With PBEsol, we obtain for the band of the O-H stretch of hydrogen-bonded OH bonded to Si (the higher in wavenumber of 2 such; one mode per cell) at the reacting site before the step O-H* + SiMe3(NC4H8) → O-SiMe2(NC4H8)* + CH4 on SiO2 (amorphous, surface OH: 4.1 nm⁻²) (1.5 nm² surface cell) (remark: not checked against measurements; one small patch, and a learned potential made the glass; rough, from few k-points) a sum of the two in-plane components of the infrared intensity per cell of 430 km/mol.
With PBEsol, we obtain for the band of the scissor of NH2 bonded to Si (mixed with the scissor of NH2 bonded to Hf; scissor of NH2 bonded to Hf and Si; 4 modes per cell) at the reacting site after the step N-HfCl(NH2)2* + NH3 → N-Hf(NH2)3* + HCl (earlier: HfCl4 binds at N-H and loses Cl as HCl, then NH3 replaces the grafted group's Cl with NH2, releasing HCl (twice)) on (0001)-oriented β-Si3N4 with 6.0 NH2 and 6.0 NH surface species per nm² (1.5 nm² surface cell) (remark: not checked against measurements; the product may have lower forms; rough, from few k-points) a sum of the two in-plane components of the infrared intensity per cell of 46 km/mol.
Calculations on the band of the symmetric C-H stretch of CH3 bonded to Si (2 modes per cell) at the reacting site before the step O-H* + O-SiMe2(NMe2)* → (O)2SiMe2* + HNMe2 (earlier: SiMe2(NMe2)2 binds at O-H and loses NMe2 as HNMe2) on InGaZnO4 (amorphous, surface OH: 6.9 nm⁻²) (1.2 nm² surface cell) with PBEsol (remark: not checked against measurements; one small patch, and a learned potential made the glass; rough, from few k-points) yield a sum of the two in-plane components of the infrared intensity per cell of 25 km/mol.
Calculations on the band of the Si-Ge stretch of GeH2 bonded to C and Si (mixed with the motion of the slab's own bonds; rock of GeH2 bonded to C and Si; one mode per cell) at the reacting site after the step GeH3CH3(g) → GeH2CH3* + H* (at the two atoms of one dimer (bare Si and bare Si)) on clean, 2×1-reconstructed (001) face of silicon (2.4 nm² surface cell) with PBEsol (remark: not checked against measurements; the product may have lower forms; less sure, as it couples to atoms that were held) yield an absolute IR intensity A per cell (E-field perpendicular to the surface) of 0.1 km/mol.